DFT results

At the HSE06 level, CuCd2InSe4 (010) (Cm, no. 8) (film thickness 8.4 Å) shows a conduction band minimum below the vacuum level of 4.03 eV. According to r2SCAN, InAl4N5 (100) (I-4, no. 82) (film thickness 7.1 Å) has a conduction band minimum below the vacuum level of 5.08 eV. At the PBEsol level, ScIn2N3 (010) (Immm, no. 71) (film thickness 7.0 Å) shows a conduction band minimum below the vacuum level of 3.64 eV. According to HISS, Sr2NH (11-20) (R-3m, no. 166) (film thickness 13.2 Å) has a conduction band minimum below the vacuum level of 1.13 eV. According to MS0, the (001) surface of CsAlTe2 (C2/c) (11.9 Å film) has a conduction band minimum below the vacuum level of 2.38 eV. According to optPBE-vdW, CsRbSb2S4 (100) (C2, no. 5) (film thickness 7.9 Å) has a conduction band minimum below the vacuum level of 2.24 eV. According to HSE06, InAlBP3 (010) (Imm2, no. 44) (film thickness 7.4 Å) has a conduction band minimum below the vacuum level of 4.66 eV. At the r2SCAN level, KLiO (110) (Cmce, no. 64) (film thickness 12.8 Å) shows a conduction band minimum below the vacuum level of 0.80 eV. According to PBEsol, Fr2TeS2 (110) (Cmc2_1, no. 36) (film thickness 12.8 Å) has a conduction band minimum below the vacuum level of 2.24 eV. According to LDA, AuGaSe2 (101) (P4_2/m, no. 84) (film thickness 4.4 Å) has a conduction band minimum below the vacuum level of 3.79 eV. At the HSE06 level, Ag2SiTe3 (010) (Cmc2_1, no. 36) (film thickness 7.6 Å) shows a conduction band minimum below the vacuum level of 3.82 eV. According to optB88-vdW, MgCu2SnSe4 (110) (Pmn2_1, no. 31) (film thickness 10.6 Å) has a conduction band minimum below the vacuum level of 4.21 eV. According to LDA, YAgS2 (100) (C2, no. 5) (film thickness 16.6 Å) has a conduction band minimum below the vacuum level of 4.75 eV. At the HSE06 level, La2Ni2AsP (11-20) (P-6m2, no. 187) (film thickness 6.1 Å) (remark: doubtful: this k-mesh is coarse for a metal) shows a conduction band minimum below the vacuum level of 3.08 eV. At the r2SCAN level, CdZn2Te3 (010) (Imm2, no. 44) (film thickness 13.2 Å) shows a conduction band minimum below the vacuum level of 3.58 eV. At the r²SCAN+D4 level, the (100) surface of BaSrCdAs2 (Cmc21) (9.0 Å film) shows a conduction band minimum below the vacuum level of 2.79 eV.